Calculated properties

Ru substituting for Ir (site 1 of 2) in Ir2Si (space group Pnma) (1 in 16) was studied in MS0, where its density of states within about 0.4 eV of the Fermi level equals 0.439 states/eV per atom.
Within DD-r2SCANH, a neutral I monovacancy (V<sub>I</sub>) (4-fold site) in alpha-caesium tetraiodocadmate (space group P2<sub>1</sub>/m) (28-atom simulation cell) is found to have a calculated gap between filled and empty levels of 2.697 eV, a net spin moment of the cell of 1 μB and a largest spin moment on one atom of 0.239 μB.
Within r2SCAN, the (1 0 0) surface plane of Ag<sub>2</sub>SnTe<sub>3</sub> (space group Cmc2<sub>1</sub>) (6.7 Å thick film) is found to have a calculated smallest direct gap of 1.221 eV.
Within r2SCANh, a neutral La antisite on the Ti site (La<sub>Ti</sub>) in La<sub>2</sub>ZrTiO<sub>7</sub> (space group Imma) (44-atom simulation cell) is found to have a calculated widest gap near the Fermi level of 3.575 eV, a calculated gap between filled and empty levels of 0.629 eV, a net spin moment of the cell of 1 μB and a largest spin moment on one atom of 0.346 μB.
A neutral As vacancy (site 3 of 3) in Ga4Al2As3Sb3 (space group P3m1) (36-atom cell) was studied in PBEsol, where its calculated gap between filled and empty levels equals 0.000 eV.
In on the Cd site (In<sub>Cd</sub>) in ordered Cd<sub>0.25</sub>Zn<sub>0.75</sub>Se<sub>0.75</sub>Te<sub>0.25</sub> (space group R3m) (1 out of 4) was studied in r2SCAN+D3(BJ), where its calculated widest gap near the Fermi level equals 1.046 eV and its calculated gap between filled and empty levels equals 0.000 eV.
Zr<sub>2</sub>AuAl<sub>2</sub> (space group P4/mbm) was studied in r2SCAN+SOC, where its density of states within about 0.4 eV of the Fermi level equals 0.382 states/eV per atom.
Within PBEsol, the (1 0 1) surface plane of La<sub>2</sub>Cu<sub>2</sub>Ga (space group P4/mbm) (5.2 Å thick film) (remark: doubtful) is found to have a density of states within about 0.2 eV of the Fermi level of 0.834 states/eV per atom.
The (10-10) surface of alpha-UO3 (space group P-3m1) (13.0 Å film) was studied in HSE06, where its mean distance to the nearest neighbour equals 2.094 Å, its distance between the film's outermost nuclei equals 11.87 Å and its shortest distance between two atoms equals 2.009 Å.
The (1 0 0) surface plane of ordered Ga<sub>0.2</sub>Al<sub>0.8</sub>P<sub>0.8</sub>As<sub>0.2</sub> (space group Imm2) (5.8 Å thick film) was studied in PBEsol, where its electron affinity equals 5.20 eV.
The (11-20) surface plane of YScAl<sub>2</sub>N<sub>4</sub> (space group R3m) (6.2 Å thick film) was studied in r2SCAN+SOC, where its electron affinity equals 2.05 eV.
Within r2SCAN, Cu<sub>3</sub>AgZn<sub>2</sub>Si<sub>2</sub>S<sub>8</sub> (space group P1) is found to have a volume of 18.6 Å³/atom.
Within LDA, a neutral As monovacancy (V<sub>As</sub>) in ordered AlP<sub>0.5</sub>As<sub>0.5</sub> (space group R-3m) (32-atom simulation cell) is found to have a density of states within about 0.4 eV of the Fermi level of 0.241 states/eV per atom.
The (010) surface of Ca3PdCu (space group P21/m) (6.3 Å film) was studied in GAM (remark: doubtful: it includes the strain energy of another functional's geometry), where its surface energy equals 0.77 J/m2.
The (100) surface of Rb2AgVSe4 (space group Fddd) (7.4 Å film) was studied in PBEsol, where its largest spin moment on one atom equals 1.969 μB.
The (101) surface of Hf5Fe4Cu (space group P4/mmm) (12.1 Å film) was studied in r2SCAN, where its work function equals 3.90 eV.
Si on the P site (Si<sub>P</sub>) (site 2 of 2) in In<sub>6</sub>NP<sub>4</sub>As (space group R3) (1 out of 8) was studied in r2SCAN+SOC (remark: doubtful: it includes the strain energy of another functional's geometry), where its substitution energy equals 2.00 eV.
Within r2SCAN, W<sub>2</sub>Ru<sub>2</sub>CoPdSi<sub>6</sub> (space group Fmm2) is found to have a formation energy of -0.18 eV/atom.
Within r2SCAN, the (1 0 0) surface plane of HfTi<sub>4</sub>MoN<sub>6</sub> (space group C2/m) (9.1 Å thick film) is found to have a work function of 3.42 eV.
The (1 0 1) surface plane of Ti<sub>3</sub>FeRh<sub>2</sub> (space group P4/mmm) (11.2 Å thick film) was studied in r2SCAN, where its work function equals 3.52 eV.
The (311) surface of L12 TaIr3 (space group Pm-3m) (7.0 Å film) was studied in PBEsol, where its surface energy equals 3.73 J/m2.
A neutral Ge antisite on the Cu site (Ge<sub>Cu</sub>) in YCuMnGe<sub>2</sub> (space group I-4m2) (25-atom simulation cell) was studied in HSE12s, where its density of states within about 0.4 eV of the Fermi level equals 0.254 states/eV per atom, its spin polarisation near the Fermi level equals -12.33 %, its net spin moment of the cell equals 19.17 μB and its largest spin moment on one atom equals 4.155 μB.
Hf<sub>2</sub>RuRh (space group Fm-3m) was studied in optB88-vdW, where its density of states within about 0.4 eV of the Fermi level equals 0.743 states/eV per atom.
Within HSE06, ZrNb<sub>2</sub>Co<sub>4</sub>Ge<sub>4</sub> (space group Immm) is found to have a volume of 13.9 Å³/atom.
YNiCu (space group Pmma) was studied in MACE-MPA-0 (machine-learned potential), where its volume equals 18.1 Å³/atom.
Within r2SCAN, ordered Sn<sub>0.25</sub>Ge<sub>0.75</sub> (space group R3m) is found to have a density of states within about 0.4 eV of the Fermi level of 0.055 states/eV per atom.
Within HSE06, ordered W<sub>0.5</sub>Mo<sub>1.5</sub>CuAl<sub>5</sub> (space group Cmmm) is found to have a density of states within about 0.4 eV of the Fermi level of 0.076 states/eV per atom.
Within PBEsol, YbPb (space group P4/mmm) (remark: doubtful) is found to have a density of states within about 0.4 eV of the Fermi level of 3.971 states/eV per atom.
Within HISS, the (1 0 0) surface plane of BaRuIrGe<sub>2</sub> (space group I-4m2) (12.8 Å thick film) (remark: doubtful: it includes the strain energy of another functional's geometry) is found to have a surface energy of 1.53 J/m2.
Within SevenNet-l3i5 (machine-learned potential), Ta<sub>7</sub>W (space group Cmmm) is found to have a volume of 18.1 Å³/atom.
Within LDA, a neutral Pt antisite on the Te site (Pt<sub>Te</sub>) (site 2 of 2) in ordered PtSe<sub>1.5</sub>Te<sub>0.5</sub> (space group P3m1) (36-atom simulation cell) (remark: doubtful: the average over energy may be far from the value at the Fermi level itself, and can even change the other way) is found to have a density of states within about 0.4 eV of the Fermi level of 0.276 states/eV per atom.
The (10-10) surface plane of CaPd<sub>4</sub>Ga<sub>2</sub>Al (space group R-3m) (3.7 Å thick film) was studied in r2SCAN, where its work function equals 3.44 eV.